monolayer NbOBr2 in the NbOI2 structure (at -2% strain along the halogen-bridged axis with the other axis held, in a form with no polar shift, on the polar form's lattice) was studied in DFT (PBEsol) (remark: not checked against measurements), where its total energy minus that of the polar form equals 21.04 meV per 8-atom cell.